Calculated properties

In$_{2}$N$_{4}$ScY [P3m1], biaxially strained by -1.5% in the (11$\bar{2}$0) plane by r2SCAN meta-GGA => atomic volume 15.6 A^3/atom
wurtzite cadmium(II) sulfide [P6$_{3}$mc], (0001) plane strained biaxially by +2.4%, remaining dimensions unchanged by PET-MAD-S 1.6+D3(BJ) (machine-learned potential) => total energy per atom referenced to zero strain 12.20 meV atom⁻¹, mean in-plane stress (negative in compression) 3.120 GPa
Cd2HgS3 [P3m1] by DFT (PBE) => bulk modulus B$_{0}$ 53 GPa
Pt3PdGeSi3 [Pm], +1% uniaxial strain along [100] by DFT-LDA => longest Pt bond length in the first coordination shell 2.975 Å, average strain perpendicular to the loading direction -0.362 %
Sn4S2SeTe [Pm], on the lattice of Ge4S2SeTe by r2SCAN meta-GGA (remark: doubtful) => electronic DOS in a window of about ±0.2 eV centered on the Fermi energy 0.054 states/eV per atom
BaTe$_{3}$ (barium tritelluride) [P$\bar{4}$2$_{1}$m] by DFT (PBE) => E$_{f}$ -0.89 eV/atom
B2 TiRu [Pm-3m] by LDA+SOC => electronic DOS in a window of about ±0.2 eV centered on the Fermi energy 0.269 states/eV per atom, avg. Fermi velocity v$_{F}$ 7.030 10⁵ m/s
AlGa$_{2}$Sb$_{3}$ [P3m1] by PET-MAD-S 1.6 (machine-learned potential) (remark: without LO-TO splitting) => ω$_{max}$(Γ) 322 cm-1
cubic lanthanum aluminum oxide by PBE0@PBE => calculated E$_{gap}$ 5.80 eV [expt.: LaAlO3 (perovskite): band gap 5.6 eV (d-state bandgap)]
Cu$_{2}$Sn$_{2}$Th [P4/nmm], biaxially strained by -1% in the (001) plane by PET-OMat-S (machine-learned potential) => atomic volume 20.9 A^3/atom
BiInSe$_{2}$Te, free-standing 2D crystal, both in-plane lattice constants changed by +0.5% by DFT (PBE) (remark: doubtful) => E$_{vac}$ − E$_{VBM}$ 5.50 eV
ordered Sn$_{0.2}$Si$_{0.3}$Ge$_{0.5}$ [C2] by HSE06 hybrid DFT => calculated minimum direct energy gap 1.477 eV